Computed values

| Formula | Space group | Case | Method | Remark | Result |
|---|---|---|---|---|---|
| cubic dysprosium oxide | - | Re_Dy center, on the 8a site with 6 O neighbours at a mean 2.28 Å, with the pure elements as reservoirs | r2SCAN with HSE06 band edges | the guest's 4f shell is frozen; not checked against measurements | formation energy with Fermi level in mid gap 6.49 eV; most stable charge with Fermi level in mid gap 1 e |
| ordered Mg₀.₅Zn₀.₅Se | P-4m2 | Oᵢ center, an ordered alloy, with the pure elements as reservoirs | r2SCAN+rVV10 with HSE06 band edges | a lower state may be missing; not checked against measurements | formation energy with Fermi level in mid gap -0.81 eV; most stable charge with Fermi level in mid gap 0.00 e |
| ordered In₀.₂₅Al₀.₇₅P | P-43m | Mnᵢ center, an ordered alloy, with the pure elements as reservoirs | r2SCAN with HSE06 band edges | a lower state may be missing; not checked against measurements | formation energy with Fermi level in mid gap 1.15 eV; most stable charge with Fermi level in mid gap 2 e |
| ordered AlSb₀.₁₂₅As₀.₈₇₅ | F-43m | Er_Al center, an ordered alloy, on the 16e site with 4 As neighbours at a mean 2.48 Å, with the pure elements as reservoirs | r2SCAN with HSE06 band edges | the guest's 4f shell is frozen; not checked against measurements | formation energy with Fermi level in mid gap -0.58 eV; most stable charge with Fermi level in mid gap 0.00 e |
| BiSbTe3 | P2/m | B on Te's site, an ordered alloy, on the 2n site with 1 Sb + 2 Bi neighbours at a mean 3.04 Å, with the pure elements as reservoirs | r2SCAN+rVV10 with HSE06 band edges | an unsure finite-size correction; not checked against measurements | formation energy with Fermi level in mid gap 3.59 eV; most stable charge with Fermi level in mid gap -1 e |
| ordered Mg<sub>0.5</sub>Zn<sub>0.5</sub>O | Pmc2<sub>1</sub> | potassium at the zinc position, ordered alloy, chemical potentials referenced to the elemental phases | r2SCAN with HSE06 band edges | not converged with the cell's size; not checked against measurements | formation energy with Fermi level in mid gap 2.81 eV; most stable charge with Fermi level in mid gap -1 e |
| B-Nb2O5 | C2/c | K on Nb's site, with the pure elements as reservoirs | HSE06 | a hybrid suits this metal reservoir poorly; not checked against measurements | formation energy with Fermi level in mid gap 9.89 eV; most stable charge with Fermi level in mid gap -2 e; formation energy with Fermi level at valence band top (charge +4) 4.34 eV; formation energy with Fermi level at valence band top (charge +3) 5.81 eV; formation energy with Fermi level at valence band top (charge 0) 10.37 eV; formation energy with Fermi level at valence band top (charge -1) 12.03 eV |
| ordered Ga₀.₈₇₅Al₀.₁₂₅As | F-43m | Pt_Al center, an ordered alloy, with the pure elements as reservoirs | HSE06 | a hybrid suits this metal reservoir poorly; not checked against measurements | formation energy with Fermi level in mid gap 2.27 eV; most stable charge with Fermi level in mid gap 0.00 e; formation energy with Fermi level at valence band top (charge +1) 1.97 eV; formation energy with Fermi level at valence band top (charge 0) 2.27 eV; formation energy with Fermi level at valence band top (charge -1) 3.01 eV; formation energy with Fermi level at valence band top (charge -2) 4.31 eV |
| rhombohedral indium monoselenide | - | Agᵢ center, with the pure elements as reservoirs | r2SCAN+rVV10 with HSE06 band edges | a lower state may be missing; not checked against measurements | formation energy with Fermi level in mid gap 0.79 eV; most stable charge with Fermi level in mid gap 1 e |
| InAlP2 | P-4m2 | Rh on In's site, with the pure elements as reservoirs | rev-vdW-DF2 with HSE06 band edges | not checked against measurements | formation energy with Fermi level in mid gap 1.35 eV; most stable charge with Fermi level in mid gap 0.00 e |
| magnesium aluminate spinel | - | Niᵢ center, with the pure elements as reservoirs | rev-vdW-DF2 with HSE06 band edges | a lower state may be missing; not checked against measurements | formation energy with Fermi level in mid gap 5.38 eV; most stable charge with Fermi level in mid gap 2 e |
| ordered Ga₀.₁₂₅Al₀.₈₇₅N | Cm | Re_Ga center, an ordered alloy, with the pure elements as reservoirs | HSE06 | a hybrid suits this metal reservoir poorly; not checked against measurements | formation energy with Fermi level in mid gap 4.58 eV; most stable charge with Fermi level in mid gap 1 e; formation energy with Fermi level at valence band top (charge +4) -0.85 eV; formation energy with Fermi level at valence band top (charge +3) -0.82 eV; formation energy with Fermi level at valence band top (charge +2) -0.29 eV; formation energy with Fermi level at valence band top (charge +1) 1.97 eV |
| indium antimonide | - | Bi_In center, with the pure elements as reservoirs | rev-vdW-DF2 with HSE06 band edges | an unsure finite-size correction; a lower state may be missing; not checked against measurements | formation energy with Fermi level in mid gap 1.09 eV; most stable charge with Fermi level in mid gap 1 e |
| ordered In₀.₇₅Al₀.₂₅As | P-43m | Kᵢ center, an ordered alloy, with the pure elements as reservoirs | HSE06 | a lower state may be missing; not checked against measurements | formation energy with Fermi level in mid gap 1.29 eV; most stable charge with Fermi level in mid gap 1 e; formation energy with Fermi level at valence band top (charge +1) 0.77 eV |
| rhombohedral perovskite lanthanum aluminate | - | Zr_La center, with the pure elements as reservoirs | HSE06 | a hybrid suits this metal reservoir poorly; not checked against measurements | formation energy with Fermi level in mid gap 1.67 eV; most stable charge with Fermi level in mid gap 1 e; formation energy with Fermi level at valence band top (charge +1) -1.07 eV; formation energy with Fermi level at valence band top (charge 0) 3.41 eV; formation energy with Fermi level at valence band top (charge -1) 8.81 eV |
| monoclinic ZrO2 | P21/c | interstitial Mn, with the pure elements as reservoirs | HSE06 | a lower state may be missing; a hybrid suits this metal reservoir poorly; not checked against measurements | formation energy with Fermi level in mid gap 0.10 eV |
| wurtzite cadmium selenide | P6₃mc | Pb_Cd center, with the pure elements as reservoirs | rev-vdW-DF2 with HSE06 band edges | not checked against measurements | formation energy with Fermi level in mid gap 0.94 eV; most stable charge with Fermi level in mid gap 0.00 e |
| ordered AlSb₀.₅As₀.₅ | P-4m2 | Re_Al center, an ordered alloy, with the pure elements as reservoirs | HSE06 | a hybrid suits this metal reservoir poorly; not checked against measurements | formation energy with Fermi level in mid gap 3.81 eV; most stable charge with Fermi level in mid gap 0.00 e; formation energy with Fermi level at valence band top (charge +1) 3.38 eV; formation energy with Fermi level at valence band top (charge 0) 3.81 eV |
| luzonite Ga₀.₇₅Al₀.₂₅As | P-43m | Cu_Ga center, an ordered alloy, with the pure elements as reservoirs | r2SCAN with HSE06 band edges + a polaron self-interaction correction | not checked against measurements | formation energy with Fermi level in mid gap 1.65 eV; most stable charge with Fermi level in mid gap -1 e |
| ordered Hf₀.₅Zr₀.₅O₂ | P-1 | Cd_Zr center, an ordered alloy, with the pure elements as reservoirs | HSE06 | a hybrid suits this metal reservoir poorly; not checked against measurements | formation energy with Fermi level in mid gap 8.37 eV; most stable charge with Fermi level in mid gap -2 e; formation energy with Fermi level at valence band top (charge +1) 10.21 eV; formation energy with Fermi level at valence band top (charge 0) 11.30 eV; formation energy with Fermi level at valence band top (charge -2) 13.82 eV |
| ordered Sc₀.₁₂₅Al₀.₈₇₅N | Cm | Au_Al center, an ordered alloy, on the 2a site with 4 N neighbours at a mean 1.91 Å, with the pure elements as reservoirs | r2SCAN with HSE06 band edges | not checked against measurements | formation energy with Fermi level in mid gap 7.40 eV; most stable charge with Fermi level in mid gap -2 e |
| B1 lead selenide | - | Sb_Se center, with the pure elements as reservoirs | rev-vdW-DF2 with HSE06 band edges | not checked against measurements | formation energy with Fermi level in mid gap 1.65 eV; most stable charge with Fermi level in mid gap -1 e |
| ferroelectric LiTaO3 | R3c | Sc on Li's site, with the pure elements as reservoirs | rev-vdW-DF2 with HSE06 band edges | not checked against measurements | formation energy with Fermi level in mid gap -4.07 eV; most stable charge with Fermi level in mid gap 2 e |
| ordered ZnSe₀.₂₅S₀.₇₅ | P-43m | Bᵢ center, an ordered alloy, with the pure elements as reservoirs | HSE06 | a lower state may be missing; not checked against measurements | formation energy with Fermi level in mid gap 4.02 eV; most stable charge with Fermi level in mid gap 1 e; formation energy with Fermi level at valence band top (charge +3) 0.10 eV; formation energy with Fermi level at valence band top (charge +1) 2.50 eV; formation energy with Fermi level at valence band top (charge 0) 4.41 eV; formation energy with Fermi level at valence band top (charge -1) 7.01 eV |
| rutile magnesium fluoride | P4₂/mnm | C_Mg center, with the pure elements as reservoirs | HSE06 | not checked against measurements | formation energy with Fermi level in mid gap 12.68 eV; most stable charge with Fermi level in mid gap 1 e; formation energy with Fermi level at valence band top (charge +2) 3.48 eV; formation energy with Fermi level at valence band top (charge +1) 7.95 eV; formation energy with Fermi level at valence band top (charge 0) 12.85 eV; formation energy with Fermi level at valence band top (charge -1) 18.68 eV |
| ordered GeSe₀.₇₅S₀.₂₅ | P-1 | Na_Ge center, an ordered alloy, on the 2i site with 1 S + 2 Se neighbours at a mean 2.53 Å, with the pure elements as reservoirs | HSE06 | not checked against measurements | formation energy with Fermi level in mid gap -1.67 eV; most stable charge with Fermi level in mid gap -1 e; formation energy with Fermi level at valence band top (charge -1) -0.94 eV |
| Pb2ZrTiO6 | R3m | Pt on Pb's site, on the 3a site with 9 O neighbours at a mean 2.77 Å, with the pure elements as reservoirs | HSE06 | a hybrid suits this metal reservoir poorly; not checked against measurements | formation energy with Fermi level in mid gap 2.15 eV; most stable charge with Fermi level in mid gap 0.00 e; formation energy with Fermi level at valence band top (charge +4) 0.12 eV; formation energy with Fermi level at valence band top (charge +2) 0.49 eV; formation energy with Fermi level at valence band top (charge 0) 2.15 eV |
| inverse spinel zinc orthostannate | P4₁22 | Moᵢ center, with the pure elements as reservoirs | rev-vdW-DF2 with HSE06 band edges | a lower state may be missing; the guest may have taken a host atom's site; an unsure finite-size correction; not checked against measurements | formation energy with Fermi level in mid gap -0.37 eV; most stable charge with Fermi level in mid gap 4 e |
| ordered AlSb₀.₇₅As₀.₂₅ | P-43m | Cuᵢ center, an ordered alloy, with the pure elements as reservoirs | rev-vdW-DF2 with HSE06 band edges | a lower state may be missing; not checked against measurements | formation energy with Fermi level in mid gap 1.14 eV; most stable charge with Fermi level in mid gap 1 e |
| Ge4SeS3 | P-1 | interstitial Pt, an ordered alloy, with the pure elements as reservoirs | r2SCAN+rVV10 with HSE06 band edges | a lower state may be missing; not checked against measurements | formation energy with Fermi level in mid gap 0.30 eV; most stable charge with Fermi level in mid gap 0.00 e |
| CuAu-ordered Ga₀.₅Al₀.₅As | P-4m2 | Ni_Al center, an ordered alloy, with the pure elements as reservoirs | r2SCAN with HSE06 band edges | not checked against measurements | formation energy with Fermi level in mid gap 1.94 eV; most stable charge with Fermi level in mid gap -1 e |
| alpha-arsenic triselenide | - | Pt_As center, on the 4e site with 3 Se neighbours at a mean 2.42 Å, in the growth that favours it most, with chemical potentials relative to the elements of -1.24 eV for Pt and -0.28 eV for As | r2SCAN+rVV10 with HSE06 band edges | not checked against measurements | formation energy with Fermi level in mid gap 1.98 eV |